TaAs (space group P-6m2), interstitial H | r2SCAN | interstitial hydrogen binding energy: 0.26 eV | relaxation volume of one H interstitial: 1.9 Å3 | change in the cell's net magnetic moment due to a single hydrogen interstitial: 0.00 μB
monoclinic Al3Ge2LiNa6O12 (space group P2/m) | HSE06 | calculated minimum direct energy gap: 5.52 eV | bandgap calculated with spin–orbit coupling (SOC): 5.45 eV
tetragonal ordered RhIn0.5Ga0.5 (space group P4/mmm), (103) slab | r2SCAN+rVV10 | surface energy: 1.74 J/m2
tetragonal Al2Ba2GeLi2Mg2N8Si (space group P-4) | r2SCAN | net spin moment: 0.00 μB per atom